K3VO4 [I-42m], (100) surface, 13.9 Å film by HSE06 hybrid DFT -> specific surface energy 0.36 J/m^2
YNi₂Zn₄ [P4₂/mnm], (001) face, 4.0 Å thick film by DFT (PBEsol) -> specific surface energy 1.53 J/m^2
PtPd₂Ge₄ [R-3m], (10-11) face, 13.5 Å thick film by HSE06 hybrid DFT (remark: doubtful: it includes the strain energy of another functional's geometry) -> specific surface energy 0.80 J/m^2
Mg₂Pb₃S₃Se₂ [R3m], (11-20) face, 6.0 Å thick film by MS2 (remark: doubtful: it includes the strain energy of another functional's geometry) -> specific surface energy 0.60 J/m^2